Computed values

reduced-density amorphous InGaZnO₄ (ρ = 5.24 g cm⁻³), O atom (bonded to 3 In and 1 Zn at 2.10 to 2.19 Å), defect-free quenched configuration #2; r2SCAN with semicore states (remark: such values missed their lab check; a learned potential made the glass); ¹⁷O quadrupole coupling C_Q (eQV_zz/h) 2.23 MHz